Relaxed structures from a DFT study of Nb on Si's site at the C core of the basal 30° Shockley partial in SiC (P63mc)

They can include metastable forms and reference structures, such as a clean host or a free molecule. Learned potentials proposed many of the starting structures, and made any amorphous part.

The defect in the dipole's cell (C448NbSi447, net moment 1 μB), relaxed in r2SCAN:
896
Lattice="19.1785 -20.1684 -0.681 18.2296 20.1684 0.7312 0 0 12.3107" pbc="T T T"
Si 20.818 -2.199 0.129
C 15.398 -0.329 0.077
C 17.268 -17.957 0.195
Si 20.833 -17.332 0.201
C 20.897 -5.353 0.24
Si 19.106 -4.729 0.225
C 19.053 -2.834 0.153
C 24.432 -2.8 0.184
Si 15.492 -2.218 0.182
Si 26.208 -2.137 0.196
C 15.552 -15.435 0.286
C 20.887 -15.442 0.254
Si 19.112 -14.809 0.262
C 19.141 -12.913 0.292
C 24.499 -12.92 0.32
Si 15.585 -12.289 0.324
Si 20.925 -12.289 0.294
C 15.593 -10.405 0.323
C 20.932 -10.397 0.304
Si 17.369 -9.772 0.301
Si 22.714 -9.761 0.326
C 12.033 -7.894 0.35
C 17.363 -7.879 0.282
C 22.706 -7.86 0.318
Si 15.583 -7.261 0.294
Si 20.919 -7.243 0.283
C 15.563 -5.376 0.264
Si 13.782 -4.756 0.3
Si 24.473 -4.695 0.278
C 13.741 -2.861 0.26
Si 10.261 -2.313 0.302
C 13.806 -12.905 0.363
C 10.257 -10.393 0.423
C 26.288 -10.399 0.389
Si 12.037 -9.776 0.372
Si 10.252 -7.287 0.41
Si 26.285 -7.21 0.395
C 10.249 -5.413 0.41
C 26.28 -5.298 0.36
Si 28.071 -9.764 0.456
C 28.067 -7.853 0.48
Si 8.481 -4.779 0.492
Si 29.895 -4.698 0.545
C 8.481 -2.881 0.533
C 31.673 -5.349 0.599
C 29.939 -2.801 0.605
C 3.216 -2.847 0.668
Si 4.996 -2.228 0.651
Si 31.752 -2.191 0.692
Nb 8.7 0.241 0.658
C 5.069 -0.331 0.753
C 31.878 -0.297 0.838
Si 3.32 0.311 0.78
Si 35.418 0.321 0.841
Si 30.141 0.344 0.911
C 3.424 2.202 0.883
C 30.202 2.242 1.026
Si 7.048 2.808 0.965
Si 33.738 2.845 0.963
C 7.083 4.704 1.011
Si 5.299 5.348 0.974
Si 7.111 7.866 1.048
C 8.882 2.269 1.078
Si 28.48 2.971 1.142
Si 10.703 5.311 1.142
Si 32.017 5.374 1.069
C 10.692 7.222 1.134
C 28.49 4.826 1.162
Si 26.71 5.419 1.239
C 26.709 7.296 1.23
Si 12.475 7.858 1.212
Si 28.488 7.903 1.17
C 12.466 9.758 1.22
Si 24.927 10.397 1.225
C 24.928 12.278 1.219
C 24.999 2.252 1.314
C 12.499 4.689 1.266
C 23.183 4.752 1.321
Si 16.079 5.351 1.33
Si 21.405 5.372 1.342
C 16.053 7.247 1.287
C 21.384 7.264 1.309
Si 17.829 7.876 1.306
Si 23.154 7.895 1.283
C 17.818 9.765 1.294
C 23.149 9.775 1.264
Si 14.25 10.392 1.265
Si 19.597 10.398 1.292
C 14.253 12.293 1.284
C 19.603 12.291 1.3
Si 12.473 12.925 1.251
Si 17.827 12.915 1.309
Si 23.157 12.903 1.268
C 17.851 14.804 1.341
C 23.171 14.784 1.3
Si 16.08 15.439 1.341
Si 21.407 15.428 1.337
Si 25.073 0.352 1.436
C 14.344 2.192 1.422
C 19.708 2.216 1.426
Si 12.53 2.791 1.36
Si 17.92 2.837 1.425
Si 23.224 2.864 1.37
C 17.867 4.726 1.359
C 16.13 17.334 1.402
Si 17.919 17.963 1.42
C 23.343 -0.297 1.524
Si 19.808 0.32 1.531
C 17.998 19.859 1.499
C 18.061 -0.321 1.569
Si 14.449 0.3 1.587
C 19.929 -17.959 1.725
Si 18.165 -17.328 1.742
C 16.394 -2.846 1.722
C 21.73 -2.822 1.691
Si 18.151 -2.21 1.679
Si 23.501 -2.181 1.687
C 12.652 -0.349 1.672
C 18.214 -15.439 1.796
Si 16.446 -14.805 1.825
Si 21.789 -14.812 1.803
C 21.817 -12.913 1.832
Si 18.251 -12.29 1.835
C 18.26 -10.402 1.839
Si 20.039 -9.767 1.839
C 14.695 -7.882 1.842
C 20.031 -7.871 1.824
Si 18.248 -7.253 1.814
C 18.226 -5.365 1.775
C 23.582 -5.334 1.819
Si 16.442 -4.739 1.785
Si 21.782 -4.717 1.773
C 27.206 -2.72 1.816
Si 12.827 -2.233 1.79
C 16.471 -12.913 1.854
Si 12.924 -12.276 1.912
Si 23.605 -12.29 1.856
C 12.928 -10.399 1.902
C 23.609 -10.393 1.873
Si 14.703 -9.772 1.864
Si 25.393 -9.757 1.918
C 25.388 -7.846 1.923
Si 12.914 -7.267 1.876
Si 23.597 -7.229 1.862
C 12.895 -5.381 1.856
Si 11.115 -4.758 1.93
Si 27.191 -4.653 1.905
C 11.068 -2.83 1.928
Si 9.364 -9.776 1.97
C 9.362 -7.9 1.955
Si 7.589 -7.277 2.016
Si 28.966 -7.221 2.037
C 7.597 -5.399 2.04
C 28.975 -5.316 2.053
Si 5.832 -4.757 2.104
Si 7.642 -2.272 2.146
Si 29.051 -2.159 2.145
Si 32.58 -4.721 2.162
C 5.861 -2.866 2.168
C 32.631 -2.824 2.23
Si 2.344 -2.209 2.219
Si 34.429 -2.201 2.269
C 2.414 -0.314 2.299
Si 0.662 0.319 2.32
Si 5.974 0.296 2.312
Si 27.635 0.55 2.347
C 7.705 -0.411 2.357
C 34.518 -0.306 2.368
Si 32.76 0.329 2.404
Si 4.336 2.828 2.442
C 29.273 -0.293 2.456
C 6.115 2.185 2.464
C 32.844 2.219 2.497
C 4.39 4.72 2.496
Si 31.092 2.861 2.567
C 31.125 4.75 2.614
Si 8.003 5.323 2.576
C 8.008 7.232 2.594
C 27.62 2.369 2.705
Si 9.801 2.782 2.676
C 9.803 4.686 2.663
Si 29.37 5.418 2.693
C 29.377 7.294 2.701
Si 9.794 7.857 2.664
C 9.788 9.761 2.686
Si 25.852 2.917 2.824
C 25.828 4.79 2.797
Si 13.398 5.334 2.807
Si 24.055 5.396 2.844
C 13.376 7.235 2.767
C 24.043 7.281 2.82
Si 15.156 7.868 2.814
Si 20.494 7.884 2.846
Si 25.818 7.902 2.775
C 15.145 9.761 2.81
C 20.486 9.769 2.83
C 25.816 9.776 2.756
Si 11.571 10.397 2.75
Si 16.926 10.395 2.83
Si 22.262 10.4 2.808
C 11.57 12.303 2.775
C 16.932 12.292 2.844
C 22.266 12.288 2.81
Si 15.153 12.917 2.833
Si 20.494 12.913 2.839
C 11.614 2.15 2.907
C 22.357 2.23 2.929
Si 15.242 2.825 2.95
C 15.193 4.715 2.87
C 20.528 4.736 2.893
Si 18.747 5.361 2.89
C 18.722 7.255 2.851
C 15.177 14.809 2.864
C 20.514 14.8 2.871
Si 18.747 15.435 2.889
C 18.792 17.329 2.948
C 26.054 -0.247 2.989
Si 22.447 0.335 3.044
C 17.04 2.206 2.973
Si 20.578 2.847 2.951
C 15.401 -0.333 3.119
C 20.701 -0.311 3.089
Si 17.149 0.311 3.081
C 19.051 -2.834 3.232
Si 15.492 -2.222 3.247
Si 20.815 -2.199 3.209
C 17.268 -17.956 3.272
Si 20.831 -17.33 3.278
C 20.885 -15.44 3.332
Si 19.111 -14.808 3.34
C 15.564 -5.376 3.338
C 20.896 -5.353 3.319
Si 19.105 -4.729 3.303
C 13.743 -2.866 3.317
C 24.448 -2.787 3.26
Si 26.236 -2.117 3.28
Si 11.777 0.26 3.278
C 15.552 -15.434 3.363
C 13.807 -12.904 3.44
C 19.14 -12.913 3.37
C 24.499 -12.92 3.397
Si 15.585 -12.289 3.4
Si 20.924 -12.288 3.372
C 15.593 -10.404 3.397
C 20.932 -10.397 3.382
Si 12.037 -9.776 3.447
Si 17.369 -9.772 3.378
Si 22.714 -9.762 3.405
C 12.034 -7.895 3.426
C 17.363 -7.879 3.358
C 22.705 -7.861 3.397
Si 15.583 -7.262 3.371
Si 20.918 -7.244 3.361
C 26.282 -5.298 3.436
Si 13.783 -4.758 3.373
Si 24.479 -4.689 3.355
C 10.257 -10.391 3.501
C 26.288 -10.399 3.468
Si 28.071 -9.764 3.534
Si 10.254 -7.29 3.478
Si 26.285 -7.209 3.471
C 10.25 -5.419 3.479
C 28.067 -7.852 3.558
Si 8.479 -4.798 3.582
Si 29.893 -4.699 3.628
Si 10.225 -2.313 3.578
C 31.672 -5.349 3.677
C 8.478 -2.93 3.651
C 3.212 -2.846 3.742
C 29.935 -2.802 3.695
Si 4.988 -2.22 3.726
Si 31.747 -2.187 3.776
C 5.047 -0.324 3.821
C 31.859 -0.293 3.935
Si 3.307 0.315 3.85
Si 8.576 0.269 3.892
Si 35.419 0.321 3.918
Si 30.101 0.352 4.006
C 3.42 2.206 3.959
Si 7.033 2.81 4.042
Si 33.738 2.846 4.04
C 8.812 2.15 4.117
C 30.204 2.24 4.11
C 7.081 4.702 4.088
Si 5.298 5.347 4.052
Si 32.018 5.374 4.146
Si 7.111 7.866 4.127
C 10.207 -0.505 4.154
Si 28.474 2.927 4.228
C 28.486 4.802 4.244
Si 10.707 5.319 4.221
C 10.695 7.227 4.215
Si 28.487 7.905 4.248
C 12.507 4.696 4.34
Si 26.712 5.414 4.317
C 26.71 7.293 4.307
Si 12.477 7.86 4.291
C 12.467 9.759 4.299
C 23.15 9.775 4.342
Si 14.25 10.393 4.342
Si 24.927 10.398 4.301
C 24.928 12.28 4.294
Si 12.472 12.925 4.329
Si 23.157 12.906 4.344
C 24.999 2.261 4.389
Si 12.545 2.802 4.432
Si 23.225 2.865 4.445
C 17.866 4.725 4.436
C 23.182 4.753 4.398
Si 16.078 5.35 4.408
Si 21.405 5.373 4.419
C 16.053 7.246 4.364
C 21.384 7.264 4.386
Si 17.829 7.876 4.383
Si 23.154 7.895 4.36
C 17.818 9.765 4.371
Si 19.597 10.398 4.37
C 14.254 12.293 4.362
C 19.602 12.291 4.378
Si 17.827 12.915 4.387
C 17.851 14.804 4.419
C 23.171 14.788 4.374
Si 16.08 15.438 4.418
Si 21.407 15.43 4.413
Si 25.113 0.37 4.496
C 14.362 2.194 4.495
C 19.706 2.215 4.505
Si 17.918 2.835 4.503
C 16.13 17.333 4.48
Si 17.919 17.964 4.498
C 18.043 -0.32 4.647
C 23.364 -0.289 4.585
Si 19.799 0.32 4.61
C 17.999 19.859 4.578
C 12.843 -0.365 4.73
Si 14.535 0.298 4.651
C 19.929 -17.959 4.804
Si 18.164 -17.329 4.821
Si 21.784 -4.716 4.849
C 16.385 -2.843 4.799
C 21.735 -2.82 4.766
Si 18.145 -2.209 4.756
Si 23.506 -2.174 4.76
C 18.214 -15.439 4.874
Si 16.445 -14.805 4.903
Si 21.788 -14.81 4.881
C 16.47 -12.912 4.932
C 21.817 -12.912 4.91
Si 18.251 -12.29 4.913
Si 23.606 -12.292 4.935
C 18.259 -10.402 4.917
Si 14.708 -9.778 4.941
Si 20.038 -9.768 4.917
C 14.706 -7.895 4.919
C 20.03 -7.872 4.902
Si 18.246 -7.253 4.891
Si 23.598 -7.229 4.938
C 12.929 -5.421 4.933
C 18.223 -5.364 4.853
C 23.583 -5.334 4.893
Si 16.438 -4.738 4.862
C 27.197 -2.73 4.897
Si 12.873 -2.261 4.864
Si 12.925 -12.276 4.988
C 12.929 -10.398 4.98
C 23.61 -10.395 4.951
Si 9.366 -9.774 5.048
Si 25.394 -9.757 4.997
C 9.364 -7.895 5.032
C 25.388 -7.845 5
Si 12.931 -7.288 4.953
Si 11.155 -4.839 5.004
Si 27.188 -4.657 4.983
C 11.167 -3.008 4.999
Si 7.587 -7.282 5.096
Si 28.965 -7.223 5.115
C 7.588 -5.411 5.12
C 28.973 -5.32 5.132
Si 5.828 -4.758 5.181
Si 32.582 -4.723 5.239
C 5.841 -2.87 5.244
Si 7.601 -2.251 5.202
Si 29.022 -2.147 5.224
C 32.635 -2.827 5.305
Si 2.347 -2.209 5.298
Si 34.431 -2.201 5.345
C 7.606 -0.356 5.336
C 2.422 -0.313 5.382
C 34.524 -0.306 5.443
Si 0.665 0.318 5.401
Si 5.918 0.304 5.386
C 29.161 -0.262 5.516
Si 32.772 0.331 5.473
C 6.098 2.19 5.541
Si 4.33 2.833 5.521
C 32.847 2.221 5.575
Si 31.096 2.863 5.641
C 4.387 4.722 5.574
Si 8.005 5.314 5.649
Si 9.802 2.746 5.711
C 9.8 4.659 5.72
C 31.126 4.751 5.691
C 8.01 7.226 5.671
Si 9.794 7.856 5.742
C 27.591 2.372 5.778
Si 29.372 5.42 5.762
C 13.377 7.233 5.846
C 29.378 7.295 5.775
C 9.787 9.761 5.764
C 25.816 9.777 5.832
Si 11.57 10.396 5.828
C 10.244 -0.517 5.905
Si 25.837 2.928 5.899
C 25.822 4.797 5.876
Si 13.398 5.33 5.887
Si 24.051 5.399 5.921
C 18.722 7.255 5.928
C 24.042 7.283 5.897
Si 15.156 7.867 5.892
Si 20.495 7.884 5.923
Si 25.818 7.902 5.852
C 15.144 9.76 5.887
C 20.486 9.77 5.907
Si 16.926 10.395 5.908
Si 22.262 10.401 5.886
C 11.569 12.303 5.853
C 16.931 12.291 5.921
C 22.267 12.289 5.887
Si 15.153 12.916 5.911
Si 20.495 12.914 5.917
C 15.178 14.807 5.942
C 20.516 14.801 5.949
C 25.947 -0.285 6.045
C 11.642 2.156 5.959
C 22.361 2.229 6.005
Si 15.241 2.824 6.03
Si 20.581 2.847 6.027
C 15.193 4.715 5.951
C 20.53 4.735 5.97
Si 18.748 5.361 5.967
Si 18.748 15.436 5.967
C 18.793 17.33 6.027
Si 22.458 0.335 6.111
Si 27.589 0.554 6.141
C 17.04 2.206 6.055
C 15.401 -0.331 6.227
C 20.709 -0.311 6.161
Si 11.873 0.264 6.187
Si 17.15 0.311 6.178
C 19.053 -2.834 6.307
C 24.432 -2.8 6.339
Si 15.495 -2.22 6.335
Si 20.818 -2.199 6.284
C 17.267 -17.957 6.351
Si 20.832 -17.332 6.358
C 15.551 -15.435 6.442
C 20.886 -15.442 6.41
Si 19.112 -14.809 6.418
C 19.141 -12.913 6.447
Si 20.925 -12.289 6.45
C 17.363 -7.88 6.437
Si 15.584 -7.263 6.449
Si 20.919 -7.244 6.438
C 15.565 -5.377 6.419
C 20.897 -5.353 6.395
Si 19.106 -4.729 6.379
Si 24.473 -4.695 6.433
C 13.747 -2.866 6.411
Si 26.208 -2.137 6.352
C 13.806 -12.905 6.518
C 24.502 -12.926 6.475
Si 15.585 -12.289 6.479
C 15.593 -10.405 6.478
C 20.932 -10.398 6.46
C 26.288 -10.402 6.545
Si 12.038 -9.778 6.526
Si 17.37 -9.773 6.456
Si 22.714 -9.762 6.482
C 12.034 -7.896 6.504
C 22.706 -7.86 6.474
C 26.28 -5.298 6.515
Si 13.785 -4.759 6.454
Si 10.252 -2.326 6.476
C 10.258 -10.394 6.578
Si 28.07 -9.764 6.612
C 28.066 -7.853 6.636
Si 10.253 -7.292 6.563
Si 26.284 -7.21 6.55
C 10.25 -5.422 6.562
Si 8.48 -4.792 6.644
Si 29.895 -4.698 6.701
C 8.488 -2.914 6.685
C 31.672 -5.349 6.754
C 3.216 -2.846 6.824
C 29.939 -2.801 6.76
Si 4.994 -2.223 6.809
Si 31.752 -2.191 6.847
Si 8.668 0.246 6.764
C 5.062 -0.329 6.916
Si 3.316 0.312 6.941
C 31.878 -0.297 6.994
Si 35.415 0.321 6.997
C 3.423 2.202 7.039
Si 30.141 0.344 7.066
Si 7.052 2.786 7.11
Si 33.738 2.845 7.119
Si 5.304 5.338 7.128
C 8.852 2.114 7.17
C 30.202 2.242 7.181
C 7.092 4.685 7.164
Si 32.017 5.374 7.224
Si 7.112 7.862 7.204
Si 28.48 2.971 7.297
C 28.49 4.826 7.317
Si 10.701 5.298 7.292
C 10.691 7.214 7.29
Si 28.488 7.902 7.325
C 12.502 4.687 7.42
Si 26.71 5.419 7.394
C 16.054 7.247 7.442
C 26.708 7.296 7.385
Si 12.474 7.856 7.368
Si 23.154 7.895 7.438
C 12.465 9.756 7.376
C 17.818 9.765 7.449
C 23.149 9.774 7.419
Si 14.249 10.391 7.42
Si 19.597 10.398 7.448
Si 24.926 10.395 7.379
C 14.253 12.292 7.44
C 24.927 12.275 7.373
Si 12.472 12.925 7.407
Si 23.157 12.906 7.422
C 24.999 2.252 7.47
Si 12.531 2.788 7.51
Si 23.224 2.864 7.526
C 17.868 4.726 7.514
C 23.183 4.752 7.476
Si 16.08 5.351 7.485
Si 21.405 5.372 7.497
C 21.384 7.263 7.464
Si 17.829 7.876 7.461
C 19.602 12.291 7.455
Si 17.827 12.915 7.465
C 17.851 14.804 7.496
C 23.172 14.789 7.454
Si 16.079 15.438 7.496
Si 21.408 15.429 7.493
Si 25.073 0.352 7.591
C 14.348 2.19 7.575
C 19.709 2.216 7.581
Si 17.922 2.837 7.58
C 16.129 17.334 7.558
Si 17.917 17.964 7.576
C 18.064 -0.322 7.722
C 23.343 -0.297 7.68
Si 14.465 0.297 7.74
Si 19.81 0.321 7.685
C 17.994 19.859 7.657
C 21.73 -2.822 7.847
Si 18.152 -2.21 7.834
Si 23.501 -2.181 7.843
C 12.685 -0.357 7.819
C 19.929 -17.959 7.882
Si 18.165 -17.329 7.898
C 18.227 -5.365 7.931
Si 16.443 -4.74 7.94
Si 21.782 -4.717 7.928
C 16.397 -2.847 7.876
Si 12.837 -2.242 7.941
C 18.215 -15.439 7.951
Si 16.446 -14.806 7.98
Si 21.793 -14.816 7.958
C 16.471 -12.913 8.009
C 21.819 -12.916 7.987
Si 18.252 -12.29 7.991
Si 23.607 -12.294 8.011
C 18.26 -10.402 7.994
C 23.61 -10.396 8.028
Si 14.704 -9.774 8.019
Si 20.039 -9.768 7.994
C 14.697 -7.884 7.997
C 20.031 -7.872 7.979
Si 12.917 -7.272 8.031
Si 18.249 -7.253 7.969
Si 23.597 -7.229 8.018
C 12.9 -5.387 8.011
C 23.582 -5.334 7.974
C 27.206 -2.721 7.971
Si 12.924 -12.277 8.067
C 12.929 -10.4 8.057
Si 9.364 -9.779 8.125
Si 25.393 -9.758 8.073
C 9.362 -7.905 8.108
C 25.387 -7.847 8.078
Si 11.12 -4.773 8.081
Si 27.191 -4.653 8.06
C 11.081 -2.856 8.073
Si 7.588 -7.284 8.171
Si 28.965 -7.222 8.193
C 7.596 -5.411 8.191
C 28.975 -5.316 8.209
Si 5.837 -4.756 8.258
Si 32.58 -4.721 8.317
C 5.874 -2.862 8.319
Si 7.665 -2.268 8.265
Si 29.051 -2.159 8.3
C 7.818 -0.375 8.344
C 32.63 -2.825 8.385
Si 2.342 -2.21 8.374
Si 34.429 -2.201 8.424
Si 6.02 0.282 8.441
C 2.41 -0.315 8.455
C 34.517 -0.306 8.524
Si 0.66 0.319 8.476
Si 27.635 0.55 8.503
C 29.273 -0.293 8.611
Si 32.76 0.329 8.56
C 6.128 2.17 8.616
Si 4.345 2.818 8.596
C 32.844 2.219 8.653
Si 31.091 2.861 8.722
C 4.396 4.712 8.651
Si 8.004 5.308 8.727
C 8.009 7.222 8.749
Si 9.791 2.721 8.798
C 9.795 4.643 8.798
C 31.125 4.75 8.769
Si 29.37 5.417 8.849
Si 9.794 7.853 8.816
C 9.787 9.758 8.84
C 27.62 2.369 8.86
C 13.377 7.233 8.921
C 29.377 7.294 8.856
Si 25.818 7.901 8.93
C 25.815 9.774 8.911
Si 11.57 10.395 8.905
C 11.569 12.302 8.931
C 11.62 2.134 9.049
Si 25.852 2.917 8.979
C 15.194 4.715 9.024
C 20.528 4.736 9.048
C 25.828 4.79 8.952
Si 13.399 5.331 8.96
Si 18.747 5.361 9.045
Si 24.055 5.396 8.999
C 18.722 7.255 9.007
C 24.043 7.28 8.975
Si 15.156 7.867 8.969
Si 20.494 7.883 9.001
C 15.145 9.76 8.965
C 20.486 9.769 8.985
Si 16.926 10.395 8.986
Si 22.262 10.4 8.963
C 16.931 12.291 8.999
C 22.266 12.287 8.964
Si 15.152 12.916 8.988
Si 20.494 12.913 8.994
C 15.177 14.808 9.02
C 20.514 14.799 9.025
Si 18.747 15.435 9.044
C 26.054 -0.247 9.145
C 17.043 2.206 9.128
C 22.358 2.23 9.084
Si 15.245 2.825 9.103
Si 20.579 2.847 9.106
C 18.791 17.329 9.103
C 20.701 -0.311 9.245
Si 17.157 0.311 9.236
Si 22.447 0.335 9.2
C 15.415 -0.334 9.273
C 17.268 -17.957 9.428
Si 20.836 -17.333 9.433
C 19.051 -2.834 9.388
C 24.448 -2.787 9.415
Si 15.496 -2.223 9.401
Si 20.815 -2.199 9.365
Si 26.236 -2.117 9.435
Si 11.821 0.246 9.402
C 15.552 -15.435 9.519
C 20.888 -15.443 9.487
Si 19.113 -14.809 9.495
C 19.141 -12.914 9.525
Si 20.926 -12.29 9.527
C 20.932 -10.399 9.537
Si 17.37 -9.773 9.533
C 17.364 -7.88 9.513
Si 15.585 -7.263 9.526
Si 20.918 -7.244 9.517
C 15.566 -5.378 9.494
C 20.896 -5.353 9.474
Si 13.786 -4.762 9.528
Si 19.105 -4.729 9.459
Si 24.479 -4.689 9.51
C 13.749 -2.87 9.47
C 13.807 -12.905 9.595
C 24.501 -12.925 9.553
Si 15.585 -12.289 9.555
C 15.593 -10.405 9.553
C 26.288 -10.402 9.622
Si 12.038 -9.779 9.603
Si 22.714 -9.762 9.559
C 12.036 -7.899 9.582
C 22.705 -7.862 9.552
Si 10.255 -7.297 9.631
Si 26.285 -7.21 9.626
C 10.252 -5.432 9.631
C 26.282 -5.298 9.591
C 10.257 -10.392 9.657
Si 28.071 -9.765 9.689
C 28.067 -7.853 9.713
Si 8.482 -4.809 9.725
Si 10.248 -2.347 9.705
C 31.672 -5.349 9.832
Si 29.893 -4.699 9.783
C 8.488 -2.945 9.777
C 3.215 -2.848 9.893
C 29.935 -2.803 9.85
Si 4.993 -2.227 9.875
Si 31.747 -2.187 9.932
C 5.067 -0.331 9.951
Si 8.618 0.229 9.966
Si 3.319 0.311 9.995
C 31.858 -0.293 10.09
Si 35.419 0.321 10.074
C 3.428 2.2 10.114
C 10.264 -0.536 10.209
Si 30.101 0.352 10.162
Si 7.045 2.793 10.195
Si 33.738 2.846 10.195
C 7.088 4.689 10.244
Si 5.303 5.34 10.207
C 8.825 2.116 10.276
C 30.204 2.24 10.265
Si 32.018 5.374 10.302
Si 7.112 7.862 10.28
Si 28.474 2.927 10.384
C 28.486 4.802 10.399
Si 10.706 5.306 10.361
C 10.693 7.218 10.363
Si 12.475 7.856 10.444
Si 28.487 7.905 10.403
C 24.999 2.261 10.544
C 12.506 4.69 10.49
Si 26.712 5.414 10.473
C 16.053 7.246 10.52
C 21.384 7.264 10.542
C 26.71 7.293 10.463
Si 17.828 7.876 10.539
Si 23.154 7.895 10.516
C 12.466 9.756 10.453
C 17.818 9.765 10.527
C 23.15 9.775 10.497
Si 14.25 10.392 10.498
Si 19.597 10.398 10.525
Si 24.927 10.397 10.457
C 14.253 12.292 10.517
C 19.603 12.291 10.533
C 24.929 12.279 10.452
Si 12.472 12.924 10.484
Si 17.827 12.915 10.543
Si 23.157 12.904 10.497
C 23.171 14.785 10.525
C 14.366 2.194 10.647
Si 12.546 2.797 10.579
Si 23.225 2.865 10.601
C 17.866 4.725 10.592
C 23.182 4.753 10.553
Si 16.078 5.349 10.563
Si 21.405 5.373 10.574
C 17.851 14.804 10.574
Si 16.08 15.438 10.574
Si 21.407 15.428 10.567
C 16.13 17.333 10.635
C 23.363 -0.289 10.74
Si 25.113 0.37 10.652
C 19.706 2.215 10.66
Si 17.918 2.835 10.659
Si 17.919 17.963 10.653
C 17.998 19.858 10.734
C 18.044 -0.32 10.805
Si 14.551 0.3 10.803
Si 19.799 0.32 10.766
C 21.734 -2.82 10.922
Si 18.145 -2.209 10.913
Si 23.506 -2.174 10.915
C 12.867 -0.363 10.872
C 19.932 -17.961 10.958
Si 18.166 -17.33 10.975
C 18.215 -15.44 11.029
Si 21.79 -14.813 11.036
Si 18.247 -7.253 11.047
C 18.223 -5.364 11.009
C 23.583 -5.334 11.048
Si 16.437 -4.738 11.019
Si 21.784 -4.716 11.005
C 16.385 -2.843 10.956
Si 12.876 -2.262 11.015
Si 16.446 -14.806 11.058
C 16.471 -12.913 11.087
C 21.818 -12.914 11.065
Si 12.925 -12.276 11.144
Si 18.252 -12.29 11.068
Si 23.606 -12.292 11.089
C 12.93 -10.399 11.136
C 18.26 -10.402 11.072
C 23.61 -10.394 11.105
Si 14.709 -9.779 11.097
Si 20.038 -9.768 11.072
C 14.708 -7.896 11.075
C 20.03 -7.872 11.057
Si 12.933 -7.291 11.109
Si 23.598 -7.229 11.093
C 12.932 -5.425 11.089
Si 27.188 -4.657 11.138
C 11.174 -3.029 11.142
C 27.197 -2.731 11.052
Si 9.366 -9.774 11.204
Si 25.394 -9.757 11.151
C 9.365 -7.894 11.189
C 25.388 -7.845 11.155
Si 11.157 -4.851 11.156
Si 7.589 -7.28 11.253
Si 28.965 -7.223 11.27
C 7.591 -5.405 11.276
C 28.973 -5.32 11.287
Si 5.822 -4.769 11.336
Si 7.595 -2.298 11.315
C 7.586 -0.446 11.345
Si 32.582 -4.723 11.394
C 5.832 -2.889 11.395
Si 29.022 -2.147 11.379
C 32.635 -2.828 11.46
Si 2.351 -2.211 11.451
Si 34.432 -2.201 11.501
C 2.431 -0.315 11.53
Si 5.933 0.291 11.523
C 34.525 -0.306 11.599
Si 0.67 0.317 11.553
Si 32.772 0.331 11.628
C 29.161 -0.262 11.672
C 6.115 2.18 11.698
C 32.847 2.221 11.73
Si 4.338 2.827 11.676
C 4.391 4.718 11.73
Si 31.096 2.863 11.796
C 31.126 4.751 11.846
Si 8.002 5.317 11.804
C 8.009 7.227 11.826
C 10.308 -0.562 11.859
C 27.591 2.372 11.933
Si 9.821 2.77 11.871
C 9.804 4.674 11.869
Si 29.372 5.42 11.918
C 29.378 7.295 11.931
Si 9.794 7.854 11.894
C 9.788 9.759 11.918
C 25.822 4.797 12.032
Si 13.395 5.328 12.041
C 13.375 7.232 12
Si 15.155 7.867 12.047
Si 25.818 7.902 12.007
C 15.144 9.76 12.042
C 25.816 9.777 11.988
Si 11.57 10.395 11.983
Si 22.262 10.4 12.041
C 11.569 12.302 12.008
C 22.267 12.289 12.042
C 11.65 2.161 12.114
Si 25.837 2.928 12.054
C 15.191 4.714 12.106
C 20.529 4.735 12.125
Si 18.747 5.361 12.123
Si 24.051 5.4 12.077
C 18.722 7.255 12.084
C 24.042 7.283 12.053
Si 20.494 7.884 12.079
C 20.486 9.769 12.063
Si 16.926 10.394 12.063
C 16.931 12.291 12.077
Si 15.153 12.916 12.066
Si 20.495 12.913 12.072
C 15.178 14.807 12.097
C 20.516 14.8 12.103
Si 18.748 15.436 12.122
C 25.947 -0.285 12.201
C 17.038 2.207 12.211
C 22.361 2.229 12.161
Si 15.239 2.824 12.185
Si 20.58 2.847 12.183
C 18.795 17.33 12.181
C 20.709 -0.311 12.318
Si 11.878 0.262 12.321
Si 17.148 0.312 12.336
Si 22.458 0.335 12.267
Si 27.589 0.554 12.297
